First-principles data

Q: What does DFT (PBEsol) give for a (001)-oriented surface of germanium-III (5.4 Å film, hydrogen-capped) (remark: doubtful: it includes the strain energy of another functional's geometry)?
A: The excess energy per unit surface area vs. the bulk and free H2 molecules is 0.460 J m-2.